With PBEsol, we obtain for PuRbCsO₂Br₄ (Cm, #8) (remark: doubtful: the cell and its end members may not have kept one structure) an energy of mixing from Cs2PuO2Br4 and Rb2PuO2Br4 in the C2/m structure of 2.886 meV/atom.